DFT results

## AgH₂AlCO₅ in Imma, orthorhombic, fixed NaH₂AlCO₅ cell
DFT (LDA) results
mean distance to the closest neighbouring atom: 1.338 Å
mean distance d_avg of the 6 nearest atoms from the Ag site: 2.392 Å